Calculations on a (110)-oriented surface of cubic iron platinum phosphide (FePtP6) (Pn-3, no. 201) (no spin) with r2SCAN yield a surface energy of 1.64 J/m2.
With r2SCAN+rVV10, we obtain for the (010) surface of CH2ClF (P21) a surface energy of 0.22 J/m2.
With r2SCAN, we obtain for the (011) surface of Zr4O5N2 (Cc) a surface energy of 1.52 J/m2.
With r2SCAN, we obtain for the (110) tetragonal SmNiBC surface (P4/nmm, no. 129) (no spin) a surface energy of 1.46 J/m2.